Simulation summary

| Crystal | Case | Theory | Remark | Result |
|---|---|---|---|---|
| amorphous HfO₂ with 6.7 OH/nm² | reaction [C6H6N]* + LaCp3 → C5H5* + [C6H6N]La(C5H5)2 (LaCp3 = tris(cyclopentadienyl)lanthanum) at a full inhibitor layer of aniline (bound by aniline + OH* → C6H6N* + H2O; 4.2 per nm²), 1.19 nm² supercell, gas pressure 10 Pa | transition-state theory on r2SCAN+rVV10 | not checked against measurements; from a constrained structure, not a true saddle; one patch of a glass that a learned potential made; the constraint may raise the top; with estimated vibrations | Arrhenius activation energy referenced to the adsorbed state at 250 °C 2.25 eV; log10 A (s⁻¹), reaction from the adsorbed state, 250 °C 11.5; log10(k/s⁻¹) from the adsorbed state at 250 °C -10.1; log10(k_−1/s⁻¹) for the reverse step at 250 °C 3.6; log10 of the reactive sticking probability at 250 °C -19.6 |
| 0.50 ML O/W(110) in the (2×1) phase (3-fold hollow sites) | reaction C4H9S* → C4H8 + S* + H* at a full inhibitor layer of butanethiol (bound by BuSH → C4H9S* + ½ H2; 5.3 per nm²), 1.70 nm² supercell | transition-state theory on optB88-vdW//r2SCAN+rVV10 | r2SCAN+rVV10 missed its lab check on layers' densities and losses; a higher saddle may lie on the way; the loss may only thin the layer; with estimated vibrations | log10 of the net rate per site in s⁻¹ at 150 °C, ignoring competing reactions -6.3; log10 of the net rate per site in s⁻¹ at 250 °C, ignoring competing reactions -2.5; log10 of the net rate per site in s⁻¹ at 350 °C, ignoring competing reactions 0.1; log10 of the net rate per site in s⁻¹ at 450 °C, ignoring competing reactions 2.0 |
| TiN(111), with a full layer of O in the places of the next N, and H on one O in three | reaction Mo(PhEt)2 → Mo(PhEt)* + PhEt (Mo(PhEt)2 = bis(ethylbenzene)molybdenum), 1.62 nm² cell, gas at 10 Pa | transition-state theory on optB88-vdW//r2SCAN+rVV10 | r2SCAN+rVV10 missed its lab check on sticking probabilities; from a constrained structure, not a true saddle; its electronic state is in doubt; with estimated vibrations | log10 of the net rate per site in s⁻¹ at 150 °C, ignoring competing reactions -20.7; log10 of the net rate per site in s⁻¹ at 250 °C, ignoring competing reactions -15.3; log10 of the net rate per site in s⁻¹ at 350 °C, ignoring competing reactions -13.0; log10 of the net rate per site in s⁻¹ at 450 °C, ignoring competing reactions -11.3 |
| bare (0001) face of ruthenium | reaction Ru(acac)3 → C15H20O6Ru* + H* (by C-H scission; Ru(acac)3 = tris(acetylacetonato)ruthenium), 1.57 nm² supercell, gas pressure 10 Pa | transition-state theory on optB88-vdW//r2SCAN+rVV10 | r2SCAN+rVV10 missed its lab check on sticking probabilities; crowded by its periodic images; the adsorbed molecule has a nearly broken bond | Arrhenius activation energy referenced to the adsorbed state at 250 °C 1.08 eV; log10(k/s⁻¹) from the adsorbed state at 250 °C 2.0 |
| bare (111) face of copper | reaction C5H9O2* → C5H9O* + O* at a full inhibitor layer of pivalic acid (bound by tBuCOOH → C5H9O2* + ½ H2; 3.4 per nm²), 1.48 nm² supercell | rev-vdW-DF2//r2SCAN+rVV10 | r2SCAN+rVV10 missed its lab check on layers' densities and losses | barrier height 1.81 eV |
| amorphous SiO2 with 4.1 OH per nm² | tricarbonyl(trimethylenemethane)ruthenium adsorbed on a full inhibitor layer of (dimethylamino)dimethyl(octyl)silane (bound by SiMe2(nOct)(NMe2) + H* → SiC10H23* + C2H7N; 2.8 per nm²), less one molecule per cell,, 1.45 nm² cell | transition-state theory on r2SCAN+rVV10 | not checked against measurements; one patch of a glass that a learned potential made; the reference layer relaxed to a lower form; the slab has a lower form; with estimated vibrations | Arrhenius activation energy for molecular desorption (250 °C) 0.59 eV; log10(A_des / s⁻¹) for molecular desorption at 250 °C 17.6; log10 of the first-order rate constant for molecular desorption in s⁻¹ at 150 °C 10.5; log10 of the first-order rate constant for molecular desorption in s⁻¹ at 250 °C 11.8; log10 of the first-order rate constant for molecular desorption in s⁻¹ at 350 °C 12.7 |
| amorphous Al₂O₃ with 7.2 OH per square nanometre, following O-H* + MoOF₄ → O-MoOF₃* + HF | reaction MoOF3* + H2 → MoHF3(OH)*, 1.11 nm² supercell | HSE06-D3(BJ)//r2SCAN+rVV10 | not checked against measurements; a lower path may exist; one patch of a glass that a learned potential made; the slab has a lower form | reaction barrier from the adsorbed state 2.22 eV; ΔETS (vs. separated reactants) 2.11 eV |